Simulation summary

Q: What does optB88-vdW//r2SCAN+rVV10 give for the reaction Zr(NMe2)4 → Zr(NMe2)3* + NMe2* (with further changes of bonds; Zr(NMe2)4 = tetrakis(dimethylamido)zirconium) on native copper oxide modeled as Cu2O(100) with 5.6 bridging OH nm⁻² (1.43 nm² supercell) (remark: r2SCAN+rVV10 missed its lab check on barriers; crowded by its periodic images; includes a rearrangement of the surface; the saddle may be that of another motion)?
A: The energy barrier with respect to the adsorbed state is 0.59 eV.